First-principles data

Ag₂Pd₃Zn in P4/mmm by optB88-vdW -> enthalpy of formation -0.25 eV/atom
Al4NAs2Bi in I-4 by SevenNet-l3i5 (machine-learned potential) (remark: without LO-TO splitting) -> highest Γ-point phonon frequency 536 cm⁻¹
Pr₂Zn₂Al₄SiGe in Amm2 by DFT-PBEsol -> electronic density of states near the Fermi level (within about 0.2 eV) 1.586 states/eV per atom, spin polarization ratio near the Fermi energy 66.40 %, highest spin magnetic moment among all atomic sites 2.129 μB
SrRuTeO₆ in P312, at 20 GPa by TPSSh -> highest spin magnetic moment among all atomic sites 1.469 μB